{"formula": "SiO2 on a Si(001) substrate (model #2)", "case": "Si dangling bond (backed by three Si, a model of the Pb1 centre) near the interface, 1.1 Å into the Si from interface 2, total charge 0, reaction: Si-H → H in one of that atom's back bonds", "xc": "r2SCAN + harmonic transition-state theory", "remark": "one path at one site in one model; the bonds that change differ from those named; an end point may not be fully relaxed; more than one step, with one saddle converged; the path dips below its end; only H's modes are counted; no tunnelling; the same calculation in HSE06 missed its lab check", "kinetic isotope effect on the reverse rate, hydrogen over deuterium (at 125 °C)": 1.6, "kinetic isotope effect on the reverse rate, hydrogen over deuterium (at 400 °C)": 1.5}
{"formula": "•Si≡O3 defect near the interface of SiO2 on Si-strained Si0.75Ge0.25(001)", "case": "3.6 Å into the amorphous SiO2 from interface 2, total charge 0, reaction: Si• + HCl → Si-Cl + H", "xc": "r2SCAN + harmonic transition-state theory", "remark": "one path at one site in one model; the released atom ends up bonded, not free; an end point may not be fully relaxed; more than one step, with one saddle converged; only H's modes are counted, with one too many at the saddle; no tunnelling; not checked against measurements", "kinetic isotope effect on the reverse rate, hydrogen over deuterium (at 125 °C)": 1.5, "kinetic isotope effect on the reverse rate, hydrogen over deuterium (at 400 °C)": 1.2}
{"formula": "threefold-coordinated Ga atom with one dangling bond and three N neighbours, near the interface between Al2O3 and Al0.25Ga0.75N(0001)", "case": "0.9 Å into the Al0.25Ga0.75N from interface 1, the Ga face, (0001), of Al0.25Ga0.75N against Al2O3, total charge +1, reaction: Ga-H + H on an anion → bare Ga + H2", "xc": "r2SCAN + harmonic transition-state theory", "remark": "one path at one site in one model; only H's modes are counted; no tunnelling; not checked against measurements", "kinetic isotope effect on the reverse rate, hydrogen over deuterium (at 125 °C)": 1.9, "kinetic isotope effect on the reverse rate, hydrogen over deuterium (at 400 °C)": 1.9}
{"formula": "oxygen vacancy near the a-Al2O3/a-InGaZnO4 interface", "case": "0.4 Å into the amorphous Al2O3 from interface 2, total charge +1, reaction: H in the O vacancy → the vacancy + H on a nearby anion", "xc": "r2SCAN + harmonic transition-state theory", "remark": "one path at one site in one model; the products have a lower arrangement; only H's modes are counted; no tunnelling; not checked against measurements", "kinetic isotope effect on the reverse rate, hydrogen over deuterium (at 125 °C)": 4.3, "kinetic isotope effect on the reverse rate, hydrogen over deuterium (at 400 °C)": 2.4}
{"formula": "near-interface N dangling bond back-bonded to two Si for Si3N4 on polar Al0.25Ga0.75N faces", "case": "5.5 Å into the amorphous Si3N4 from interface 1, the metal face, (0001), of Al0.25Ga0.75N against Si3N4, total charge 0, reaction: N• + H2 → N-H + H", "xc": "r2SCAN + harmonic transition-state theory", "remark": "one path at one site in one model; the released atom ends up bonded, not free; only H's modes are counted; no tunnelling; not checked against measurements", "kinetic isotope effect on the reverse rate, hydrogen over deuterium (at 125 °C)": 1.8, "kinetic isotope effect on the reverse rate, hydrogen over deuterium (at 400 °C)": 1.5}
{"formula": "V_O near the interface of amorphous HfO2 deposited on monolayer WS2", "case": "1.1 Å into the amorphous HfO2 from interface 1, total charge +2, reaction: H in the O vacancy + H on a nearby anion → the vacancy + H2", "xc": "r2SCAN+rVV10 + harmonic transition-state theory", "remark": "one path at one site in one model; may include a change elsewhere in the stack; only H's modes are counted; no tunnelling; not checked against measurements", "kinetic isotope effect on the reverse rate, hydrogen over deuterium (at 125 °C)": 2.7, "kinetic isotope effect on the reverse rate, hydrogen over deuterium (at 400 °C)": 2.2}
{"formula": "a regular O atom near the interface of amorphous HfO2 on amorphous InGaZnO4", "case": "3.1 Å into the amorphous HfO2 from interface 1, total charge +1, reaction: O-H → H on another O, sought towards the channel's middle", "xc": "r2SCAN + harmonic transition-state theory", "remark": "one path at one site in one model; only H's modes are counted; no tunnelling; not checked against measurements", "kinetic isotope effect on the reverse rate, hydrogen over deuterium (at 125 °C)": 3.8, "kinetic isotope effect on the reverse rate, hydrogen over deuterium (at 400 °C)": 2.4}
{"formula": "an N dangling bond (backed by three Ga) near the interface of Al2O3 on GaN(0001)", "case": "1.1 Å into the GaN from interface 2, the N face, (000-1), of GaN against Al2O3, total charge +1, reaction: among the atoms of N-H + H on an anion, a step that breaks N-H and O-H and forms N-H, Al-O and O-H", "xc": "r2SCAN + harmonic transition-state theory", "remark": "one path at one site in one model; a more direct path may be much lower; only H's modes are counted; no tunnelling; not checked against measurements", "kinetic isotope effect on the reverse rate, hydrogen over deuterium (at 125 °C)": 4.5, "kinetic isotope effect on the reverse rate, hydrogen over deuterium (at 400 °C)": 2.6}